DFT results

Crystal & System & Theory & Remark & Core-level Ga 2p binding-energy shift (relative to the same site in the perfect crystal) [eV] & Core-level Ga 2p binding-energy shift (relative to the mean over Ga's sites in the perfect crystal) [eV] \\
\hline
monoclinic Ga2O3 & N-Hf pair (N_O–Hf_Ga), charge 0, on the O site with 4 Ga at 1.87 to 2.07 Å and the Ga site with 6 O at 1.94 to 2.07 Å, atom: Ga with 5 O at 1.93 to 2.26 Å and 1 N at 1.95 Å, 1.9 Å from the defect & PBEsol ΔSCF on r²SCAN geometries & such values missed their lab check, which had only other elements & -0.29 & -0.36 \\